Simulation summary

## gaseous LaF3⁺, doublet, cation of: lanthanum trifluoride
ωB97X-D3(BJ) results
harmonic frequency ω_1 (of 6 modes, lowest first): 80 cm⁻¹
harmonic frequency ω_2 (of 6 modes, lowest first): 101 cm⁻¹
harmonic frequency ω_3 (of 6 modes, lowest first): 256 cm⁻¹
harmonic frequency ω_4 (of 6 modes, lowest first): 361 cm⁻¹
harmonic frequency ω_5 (of 6 modes, lowest first): 504 cm⁻¹
harmonic frequency ω_6 (of 6 modes, lowest first): 613 cm⁻¹